Cu2Mg Laves phase by DFT-r2SCAN => ΔHf -0.13 eV per atom; vs measured: formation enthalpy -0.1159 eV/atom (298 K)
CdCuGaHg2Te5 (C2221, #20) by r2SCAN+rVV10 => ΔHf -0.28 eV per atom
LiCa3C20 (Pmmm) by DFT-r2SCAN => ΔHf -0.03 eV per atom
C3Nb4S (P63/mmc, #194) by DFT-r2SCAN => ΔHf -0.78 eV per atom
B10C2LiMg5 (Amm2, #38) by DFT-r2SCAN => ΔHf -0.19 eV per atom
NORe3 (R-3m, #166) by DFT-r2SCAN => ΔHf -0.40 eV per atom
B2HfO5 (P-1, #2) by DFT-r2SCAN => ΔHf -3.02 eV per atom
MnPtGa (F-43m) by DFT-r2SCAN => ΔHf -0.55 eV per atom
CaLaSn6 (Fm-3m, #225) by DFT-r2SCAN => ΔHf -0.46 eV per atom
CuLiSi (Pnma, #62) by DFT-PBEsol => ΔHf -0.19 eV per atom
Al2RhRu (Fm-3m, #225) by DFT-PBEsol => ΔHf -0.90 eV per atom
Al2O10TiV2 (P21/m, #11) by r2SCAN+U => ΔHf -2.86 eV per atom
molybdenum dioxide (Pbcn, #60) by DFT-PBEsol => ΔHf -1.98 eV per atom; vs measured: MoO2 (monoclinic, P21/c): formation enthalpy -586 kJ/mol (298 K)
O12Pt3Sb2Tl2 (C2/m, #12) by r2SCAN+rVV10 => ΔHf -1.01 eV per atom
Cs6PdRb2 (Fm-3m, #225) by r2SCAN+rVV10 => ΔHf 0.04 eV per atom
BaNbO6Ta (P3, #143) by r2SCANh => ΔHf -3.20 eV per atom
SSe8 (C2, #5) by DFT-r2SCAN => ΔHf 0.01 eV per atom
NbO11Ta3Tl2 (C2/c, #15) by DFT-r2SCAN => ΔHf -2.69 eV per atom
Be15AlC8 (F-43m) by DFT-r2SCAN => ΔHf -0.16 eV per atom
Cu3In2O6Sc (P63/mcm, #193) by r2SCAN+U => ΔHf -1.82 eV per atom
Cd2ZnS3 (Imm2) by DFT-r2SCAN => ΔHf -0.86 eV per atom
Cs2NaNi3RhTe6 (R-3m, #166) by DFT-r2SCAN => ΔHf -0.59 eV per atom
Al2C3N6 (R-3c, #167) by DFT-r2SCAN => ΔHf -0.53 eV per atom
LaPtO (Cmcm) by DFT (LDA) => ΔHf -2.18 eV per atom